First-principles data

Be2BO3F (space group R-3c, no. 167), boron-site silicon (Si_B), 1 out of 6 by r2SCAN+D3(BJ) → net μ_spin per cell 1 Bohr magnetons, largest on-site spin moment 0.133 Bohr magnetons
Lu2PbCl2 (space group R-3m, no. 166), sheet, 2 ML by rVV10 → energy of cleavage 0.29 J/m²
TaPt (space group P4/nmm), (110) surface, 9.4 Å film by DFT-PBEsol → mean density of states in a window of roughly ±0.2 eV centred on EF 0.783 states/eV per atom
Lu2SnTe (space group I-42d, no. 122) by DFT (LDA) → calculated bandgap energy 0.30 eV
HfTiGe2O8 (space group Cm, no. 8), oxygen-site fluorine (F_O) (site 4 of 8), 1 out of 24 by DFT-r2SCAN → substitutional energy 0.11 eV
Sc5As4S (space group I4/m, no. 87), arsenic-site antimony (Sb_As), 1 out of 16 by DFT-r2SCAN → unit cell dimension a 8.612 Å, c-axis lattice parameter 5.449 Å, average bond length at the dopant site (6 nearest neighbors) 2.824 Å, change in cell volume per atom 1.246 %
Ba2RhNi2 (space group R-3m), (10-10) surface, 3.7 Å film by DFT-PBEsol → mean distance to the closest neighbouring atom 2.536 Å, closest atom–atom distance 2.279 Å
ZrSi2O6 (space group C2/c), In substituting for Si, 1 in 8 by DFT-r2SCAN → unit cell dimension a 9.979 Å, unit cell dimension b 9.278 Å, c-axis lattice parameter 5.484 Å, average bond length at the dopant site (4 nearest neighbors) 2.006 Å, change in cell volume per atom 3.664 %
Li2PdZnO4 (space group P2/m, no. 10) by HSEsol (remark: doubtful) → effective mass of electrons 1.21 m0
CoNi3Cu2(11-20) surface (space group P3m1, no. 156), 4.9 Å thin film by DFT-HSE06 (remark: doubtful: it includes the strain energy of another functional's geometry) → surface energy per unit area 1.64 J/m²
Fe5Co3(100) surface (space group I4/mmm, no. 139), 7.9 Å thin film by PET-OMat-S (machine-learned potential) → surface energy per unit area 2.41 J/m²
GaAlB2P4(010) surface (space group Cm, no. 8), 3.5 Å thin film by DFT-r2SCAN → VBM depth below vacuum 5.94 eV